| Compound | System | Theory | Remark | E_seg vs. substitutional solute in bulk Mo (E_seg < 0: segregation favored) [eV] |
|---|---|---|---|---|
| W solute at the Σ17 (530)[001] symmetrical tilt GB in bcc Mo | Mo-site substitution, d = 3.6 Å from the GB plane, GB area per solute 0.87 nm² | r²SCAN | this method missed its lab check | 0.05 |